Computed values

When CuAu4 in C2/m, monoclinic is calculated with DFT (r2SCAN), the volume-normalised absorption cross-section of a small spherical particle in water over 400–700 nm is 31 μm²/μm³ and the volume-normalised absorption cross-section of a small spherical particle in water over 700–1350 nm is 1.2 μm²/μm³.
We ran DFT (r2SCAN) on YCuGa6 in P4/mmm, tetragonal and found that its volume-normalised absorption cross-section of a small spherical particle in water over 400–700 nm is 9.6 μm²/μm³ and its volume-normalised absorption cross-section of a small spherical particle in water over 700–1350 nm is 3.5 μm²/μm³.
We ran DFT (r2SCAN) on SrCu2AgSb2 in P-3m1, trigonal and found that its volume-normalised absorption cross-section of a small spherical particle in water over 400–700 nm is 11 μm²/μm³ and its volume-normalised absorption cross-section of a small spherical particle in water over 700–1350 nm is 10 μm²/μm³.
When MgPtIn4 in Cmcm, orthorhombic is calculated with DFT (r2SCAN), the volume-normalised absorption cross-section of a small spherical particle in water over 400–700 nm is 10 μm²/μm³ and the volume-normalised absorption cross-section of a small spherical particle in water over 700–1350 nm is 3.0 μm²/μm³.
We ran DFT (r2SCAN) on Pd12Sn3Si in P4/mmm and found that its volume-normalised absorption cross-section of a small spherical particle in water over 400–700 nm is 13 μm²/μm³ and its volume-normalised absorption cross-section of a small spherical particle in water over 700–1350 nm is 2.4 μm²/μm³.
We ran DFT (r2SCAN) on Ag3Sn in I4/mmm, tetragonal and found that its volume-normalised absorption cross-section of a small spherical particle in water over 400–700 nm is 17 μm²/μm³ and its volume-normalised absorption cross-section of a small spherical particle in water over 700–1350 nm is 3.8 μm²/μm³.
When Ca2Pd12Si7 in P-3, trigonal is calculated with DFT (r2SCAN), the volume-normalised absorption cross-section of a small spherical particle in water over 400–700 nm is 19 μm²/μm³ and the volume-normalised absorption cross-section of a small spherical particle in water over 700–1350 nm is 5.1 μm²/μm³.
We ran DFT (r2SCAN) on Pt2Si3 in Pnma, orthorhombic and found that its volume-normalised absorption cross-section of a small spherical particle in water over 400–700 nm is 13 μm²/μm³ and its volume-normalised absorption cross-section of a small spherical particle in water over 700–1350 nm is 5.1 μm²/μm³.
When MgGa5Al in P4/mmm, tetragonal is calculated with DFT (r2SCAN), the volume-normalised absorption cross-section of a small spherical particle in water over 400–700 nm is 4.6 μm²/μm³ and the volume-normalised absorption cross-section of a small spherical particle in water over 700–1350 nm is 1.8 μm²/μm³.
When Ca2Pd2Al in Fdd2, orthorhombic is calculated with DFT (r2SCAN), the volume-normalised absorption cross-section of a small spherical particle in water over 400–700 nm is 34 μm²/μm³ and the volume-normalised absorption cross-section of a small spherical particle in water over 700–1350 nm is 4.6 μm²/μm³.
We ran DFT (r2SCAN) on Y2Pt4GaGe3 in P-4m2, tetragonal and found that its volume-normalised absorption cross-section of a small spherical particle in water over 400–700 nm is 22 μm²/μm³ and its volume-normalised absorption cross-section of a small spherical particle in water over 700–1350 nm is 6.9 μm²/μm³.
When Sc2Hf2Sn2N in I4/mmm, tetragonal is calculated with DFT (r2SCAN), the volume-normalised absorption cross-section of a small spherical particle in water over 400–700 nm is 16 μm²/μm³ and the volume-normalised absorption cross-section of a small spherical particle in water over 700–1350 nm is 6.2 μm²/μm³.
When Hf12In3Bi in P4/mmm is calculated with DFT (r2SCAN), the volume-normalised absorption cross-section of a small spherical particle in water over 400–700 nm is 16 μm²/μm³ and the volume-normalised absorption cross-section of a small spherical particle in water over 700–1350 nm is 4.2 μm²/μm³.
When Ni2Cu7Zn3 in I4/mmm is calculated with DFT (r2SCAN), the volume-normalised absorption cross-section of a small spherical particle in water over 400–700 nm is 23 μm²/μm³ and the volume-normalised absorption cross-section of a small spherical particle in water over 700–1350 nm is 3.4 μm²/μm³.
When W2RhB2 in P4/mbm, tetragonal is calculated with DFT (r2SCAN), the volume-normalised absorption cross-section of a small spherical particle in water over 400–700 nm is 8.8 μm²/μm³ and the volume-normalised absorption cross-section of a small spherical particle in water over 700–1350 nm is 4.3 μm²/μm³.
We ran r2SCAN+rVV10 on In2HfS3 in P21/m, monoclinic and found that its volume-normalised absorption cross-section of a small spherical particle in water over 400–700 nm is 9.7 μm²/μm³ and its volume-normalised absorption cross-section of a small spherical particle in water over 700–1350 nm is 1.4 μm²/μm³.
We ran DFT (r2SCAN) on CaPd3B in P21/m and found that its volume-normalised absorption cross-section of a small spherical particle in water over 400–700 nm is 19 μm²/μm³ and its volume-normalised absorption cross-section of a small spherical particle in water over 700–1350 nm is 5.8 μm²/μm³.
When Th2CoAu in P21/m, monoclinic is calculated with DFT (r2SCAN), the volume-normalised absorption cross-section of a small spherical particle in water over 400–700 nm is 15 μm²/μm³ and the volume-normalised absorption cross-section of a small spherical particle in water over 700–1350 nm is 4.4 μm²/μm³.
We ran DFT (r2SCAN) on YPdBC in P4/nmm, tetragonal and found that its volume-normalised absorption cross-section of a small spherical particle in water over 400–700 nm is 13 μm²/μm³ and its volume-normalised absorption cross-section of a small spherical particle in water over 700–1350 nm is 8.7 μm²/μm³.
When MoRh6Pt in P4/mmm, tetragonal is calculated with DFT (r2SCAN), the volume-normalised absorption cross-section of a small spherical particle in water over 400–700 nm is 6.9 μm²/μm³ and the volume-normalised absorption cross-section of a small spherical particle in water over 700–1350 nm is 2.0 μm²/μm³.
We ran DFT (r2SCAN) on NiCu2Au2 in C2/m, monoclinic and found that its volume-normalised absorption cross-section of a small spherical particle in water over 400–700 nm is 20 μm²/μm³ and its volume-normalised absorption cross-section of a small spherical particle in water over 700–1350 nm is 4.8 μm²/μm³.
We ran DFT (r2SCAN) on Mg12PtIn3 in P4/mmm and found that its volume-normalised absorption cross-section of a small spherical particle in water over 400–700 nm is 9.5 μm²/μm³ and its volume-normalised absorption cross-section of a small spherical particle in water over 700–1350 nm is 1.8 μm²/μm³.
We ran DFT (r2SCAN) on Zr4GeP in P4/mcc and found that its volume-normalised absorption cross-section of a small spherical particle in water over 400–700 nm is 14 μm²/μm³ and its volume-normalised absorption cross-section of a small spherical particle in water over 700–1350 nm is 4.3 μm²/μm³.
When Ca6InO8 in Fm-3m, cubic is calculated with DFT (r2SCAN), the volume-normalised absorption cross-section of a small spherical particle in water over 400–700 nm is 6.5 μm²/μm³ and the volume-normalised absorption cross-section of a small spherical particle in water over 700–1350 nm is 2.7 μm²/μm³.